Calculated properties

With MACE-MPA-0 (machine-learned potential), we obtain for HfVZr2S8 (space group C2/m) a bulk modulus of 40 GPa.

Calculations on a sheet of HfS2 with DFT-PBEsol yield an electron effective mass of 0.42 electron masses.